Computed values

When the Pt-Ni compound PtNi₂ in #63 is calculated with DFT (PBEsol), the electronic density of states near the Fermi level (within about 0.2 eV) is 1.488 states/eV per atom, the spin polarisation in the vicinity of the Fermi level is -63.96 % and the maximum local spin moment is 0.739 μB.
When Fe₆Ni₃Si₂Ge in #44 is calculated with DFT (PBEsol), the incompressibility is 211 GPa.
When Zr₂TaNbO₈F₂ in #3 is calculated with HSE06 hybrid DFT, the computed Eg^dir is 4.944 eV.
When YRh2GaBC in Fmm2 is calculated with DFT (PBEsol), the electronic density of states near the Fermi level (within about 0.4 eV) is 0.414 states/eV per atom and the max. Γ phonon freq. (computed cell) is 1081 cm-1.